Simulation summary

[r2SCAN+rVV10] a free-standing (101) film of 6 cation layers cut from tetragonal (P42/nmc) HfO2, indexed on a 3.6 × 3.6 × 5.2 Å cell, bare, doped with 1 La for Hf and 1 F for O per 45 Å² cell, dopants in the second cation layer (remark: not checked against measurements; the doped film is only metastable): average ECN of La = 8.0, average La bond length = 2.444 Å, average q_Bader(La) = 2.16 e, mean number of cations bound to F = 3, average F bond length = 2.280 Å, average q_Bader(F) = -0.81 e